Formula	Case	Method	Remark	Result
TiO₂ in the rutile structure with Zr occupying 1 of the Ti sites in 8 formula units	(110) film clamped to the lattice of IrO2, space group P1, the ideal rutile cell's axes a ≤ b, single domain at 0 K and fixed strain	LDA	the same calculation in r2SCAN+rVV10 missed its lab check; for one orientation of the dopants; the cell is polar, so this may be a frozen ferroelectric's response; undoped rutile TiO2 comes out much too soft	effective dielectric constant perpendicular to the film plane over a ±1 MV/cm field range 168; out-of-plane polarization change ΔP_⊥ under a field of 1 MV/cm applied in the stiffer sense 12.83 μC/cm2; stored energy density at an out-of-plane field of 1 MV/cm in the stiffer direction 6.02 J/cm³
anatase polymorph of TiO₂ doped substitutionally with 1 Bi (for Ti) and interstitially with 1 H per 8 formula units	lowest arrangement found, stress-free, space group P1, the ideal anatase cell's axes a ≤ b, single domain at 0 K and fixed strain	r2SCAN+rVV10 with PBEsol's Born charges and ε∞	this method missed its lab check; the cell is polar, so this may be a frozen ferroelectric's response	relative permittivity ε_r in the b direction from the D–E chord between ±1 MV/cm 52.4; polarization change ΔP along b under a field of 1 MV/cm applied in the stiffer sense 4.39 μC/cm2; stored energy density U under an electric field of 1 MV/cm in the less polarizable sense along b 2.14 J/cm³; P_ind along b at 1 MV/cm (softer field polarity) 4.71 μC/cm2; ESD at 1 MV/cm along b (softer bias polarity) 2.32 J/cm³
anatase polymorph of TiO₂ doped substitutionally with 1 Sr (for Ti) and interstitially with 2 H per 8 formula units	lowest arrangement found, stress-free, space group P2, the ideal anatase cell's axes a ≤ b, single domain at 0 K and fixed strain	LDA	the same calculation in r2SCAN+rVV10 missed its lab check	relative permittivity ε_r in the b direction from the D–E chord between ±1 MV/cm 33.8; polarization change ΔP along b under a field of 1 MV/cm applied in the stiffer sense 2.87 μC/cm2; stored energy density U under an electric field of 1 MV/cm in the less polarizable sense along b 1.44 J/cm³; P_ind along b at 1 MV/cm (softer field polarity) 2.93 μC/cm2; ESD at 1 MV/cm along b (softer bias polarity) 1.47 J/cm³
rutile TiO₂ with 2 Al_Ti and 1 V_O per 12-f.u. cell	lowest arrangement found, stress-free, space group Pm, the ideal rutile cell's axes a ≤ b, single domain at 0 K and fixed strain	LDA	the same calculation in r2SCAN+rVV10 missed its lab check; seems to include a switch that may be irreversible; the cell is polar, so this may be a frozen ferroelectric's response; undoped rutile TiO2 comes out much too soft	dielectric constant along c between fields of ±1 MV/cm 223; induced polarization P_ind at E = 1 MV/cm (along c, stiffer polarity) 14.98 μC/cm2; charged energy density at 1 MV/cm along c, in the less polarisable sense 6.02 J/cm³; P(1 MV/cm) − P(0) along c in the softer sense 24.32 μC/cm2; c-axis energy storage density (ESD) at 1 MV/cm for the softer polarity 6.02 J/cm³
Ruddlesden-Popper-type Sr₅Ti₄O₁₃	(001) film at -2% biaxial strain, space group Ccce, the ideal Ruddlesden-Popper cell's axes a ≤ b, single domain at 0 K and fixed strain	LDA	the same calculation in r2SCAN+rVV10 missed its lab check	effective dielectric constant perpendicular to the film plane over a ±1 MV/cm field range 61.3; electric-field-induced polarisation normal to the film plane at 1 MV/cm 5.34 μC/cm2; dielectric energy storage density under a field of 1 MV/cm perpendicular to the film 2.64 J/cm³
lead- and tantalum-doped TiO₂ anatase (1 Pb and 2 Ta in place of titanium in 8 formula units)	lowest arrangement found, stress-free, space group P2, the ideal anatase cell's axes a ≤ b, single domain at 0 K and fixed strain	r2SCAN+rVV10 with PBEsol's Born charges and ε∞	this method missed its lab check; functionals disagree on how polar it is	relative permittivity ε_r in the b direction from the D–E chord between ±1 MV/cm 39.4; polarization change ΔP along b under a field of 1 MV/cm applied in the stiffer sense 3.31 μC/cm2; stored energy density U under an electric field of 1 MV/cm in the less polarizable sense along b 1.64 J/cm³; P_ind along b at 1 MV/cm (softer field polarity) 3.49 μC/cm2; ESD at 1 MV/cm along b (softer bias polarity) 1.76 J/cm³
rutile-structured TiO₂ with 1 calcium substituted for titanium and 2 interstitially incorporated hydrogen per 8 formula units	lowest arrangement found, stress-free, space group Cm, the ideal rutile cell's axes a ≤ b, single domain at 0 K and fixed strain	LDA	the same calculation in r2SCAN+rVV10 missed its lab check; undoped rutile TiO2 comes out much too soft	relative permittivity ε_r in the b direction from the D–E chord between ±1 MV/cm 69.1; polarization change ΔP along b under a field of 1 MV/cm applied in the stiffer sense 5.85 μC/cm2; stored energy density U under an electric field of 1 MV/cm in the less polarizable sense along b 2.86 J/cm³; P_ind along b at 1 MV/cm (softer field polarity) 6.21 μC/cm2; ESD at 1 MV/cm along b (softer bias polarity) 3.10 J/cm³
perovskite CaHfO3	(111) film at -2% biaxial strain, space group P21/c, pseudocubic axes a ≤ b ≤ c, single domain at 0 K and fixed strain	r2SCAN+rVV10 with PBEsol's Born charges and ε∞	not checked against measurements	effective dielectric constant perpendicular to the film plane over a ±1 MV/cm field range 27.7; electric-field-induced polarisation normal to the film plane at 1 MV/cm 2.36 μC/cm2; dielectric energy storage density under a field of 1 MV/cm perpendicular to the film 1.17 J/cm³
perovskite-phase SrTiO₃ with Na occupying 1 of the Sr sites and F occupying 1 of the O sites in 8 formula units	lowest arrangement found, stress-free, space group Cm, pseudocubic axes a ≤ b ≤ c, single domain at 0 K and fixed strain	r2SCAN+rVV10 with PBEsol's Born charges and ε∞	this method missed its lab check; seems to include a switch that may be irreversible; the cell is polar, so this may be a frozen ferroelectric's response; omits the quantum motion that keeps real SrTiO3 non-polar	dielectric constant along c between fields of ±1 MV/cm 189; induced polarization P_ind at E = 1 MV/cm (along c, stiffer polarity) 8.53 μC/cm2; charged energy density at 1 MV/cm along c, in the less polarisable sense 3.45 J/cm³; P(1 MV/cm) − P(0) along c in the softer sense 24.85 μC/cm2; c-axis energy storage density (ESD) at 1 MV/cm for the softer polarity 4.21 J/cm³
Ruddlesden-Popper Sr2TiO4 with 2 Sn for Ti in 4 formula units	lowest arrangement found, stress-free, space group P21/c, the ideal Ruddlesden-Popper cell's axes a ≤ b, single domain at 0 K and fixed strain	GGA-PBEsol	the same calculation in r2SCAN+rVV10 missed its lab check	relative permittivity ε_r in the b direction from the D–E chord between ±1 MV/cm 28.2; change in polarization along b on applying 1 MV/cm 2.41 μC/cm2; W_st (1 MV/cm, E ∥ b) 1.20 J/cm³
gallium- and tungsten-doped TiO₂ anatase (2 Ga and 1 W in place of titanium in 16 formula units)	lowest arrangement found, stress-free, space group P-4m2, the ideal anatase cell's axes a ≤ b, single domain at 0 K and fixed strain	LDA	the same calculation in r2SCAN+rVV10 missed its lab check	relative permittivity ε_r in the b direction from the D–E chord between ±1 MV/cm 42.9; change in polarization along b on applying 1 MV/cm 3.71 μC/cm2; W_st (1 MV/cm, E ∥ b) 1.85 J/cm³
Ruddlesden-Popper-type Sr₂HfO₄	(001) film at 0% biaxial strain, space group P42/ncm, the ideal Ruddlesden-Popper cell's axes a ≤ b, single domain at 0 K and fixed strain	LDA	not checked against measurements	effective dielectric constant perpendicular to the film plane over a ±1 MV/cm field range 14.1; electric-field-induced polarisation normal to the film plane at 1 MV/cm 1.16 μC/cm2; dielectric energy storage density under a field of 1 MV/cm perpendicular to the film 0.58 J/cm³
superlattice of alternating rutile TiO₂ and HfO₂ layers in the (001) orientation	3 and 1 cation planes in turn, stress-free, space group Imma, the ideal rutile cell's axes a ≤ b, single domain at 0 K and fixed strain	LDA	the same calculation in r2SCAN+rVV10 missed its lab check; undoped rutile TiO2 comes out much too soft	mean out-of-plane relative permittivity over a field sweep of ±1 MV cm⁻¹ 171; induced polarization perpendicular to the layers at E = 1 MV/cm 15.03 μC/cm2; out-of-plane ESD at 1 MV/cm 6.97 J/cm³
Ruddlesden-Popper Sr₄Ti₃O₁₀ with 1 Ti replaced by Sn per 2 formula units	stress-free, space group C2/m, the ideal Ruddlesden-Popper cell's axes a ≤ b, single domain at 0 K and fixed strain	r2SCAN+rVV10 with PBEsol's Born charges and ε∞	this method missed its lab check	relative permittivity ε_r in the a direction from the D–E chord between ±1 MV/cm 94.7; field-induced polarization along a at 1 MV/cm 8.30 μC/cm2; volumetric energy density on charging to 1 MV cm⁻¹ along a 3.72 J/cm³
anatase polymorph of TiO₂ doped substitutionally with 1 Pb (for Ti) and interstitially with 2 H per 8 formula units	lowest arrangement found, stress-free, space group P2, the ideal anatase cell's axes a ≤ b, single domain at 0 K and fixed strain	GGA-PBEsol	the same calculation in r2SCAN+rVV10 missed its lab check	relative permittivity ε_r in the b direction from the D–E chord between ±1 MV/cm 37.9; polarization change ΔP along b under a field of 1 MV/cm applied in the stiffer sense 3.25 μC/cm2; stored energy density U under an electric field of 1 MV/cm in the less polarizable sense along b 1.62 J/cm³; P_ind along b at 1 MV/cm (softer field polarity) 3.28 μC/cm2; ESD at 1 MV/cm along b (softer bias polarity) 1.63 J/cm³
perovskite SrTiO3 with 1 La for Sr and 1 N for O in 4 formula units	lowest arrangement found, stress-free, space group P1, pseudocubic axes a ≤ b ≤ c, single domain at 0 K and fixed strain	r2SCAN+rVV10 with PBEsol's Born charges and ε∞	this method missed its lab check; the cell is polar, so this may be a frozen ferroelectric's response; omits the quantum motion that keeps real SrTiO3 non-polar	relative permittivity ε_r in the a direction from the D–E chord between ±1 MV/cm 157; ΔP_a at E = 1 MV/cm (stiffer polarity) 11.27 μC/cm2; stored energy density at 1 MV/cm along a (stiffer field polarity) 4.84 J/cm³; induced polarization along the a axis at 1 MV/cm for the softer field polarity 16.41 μC/cm2; energy storage density at 1 MV/cm along the a axis, in the softer sense 7.02 J/cm³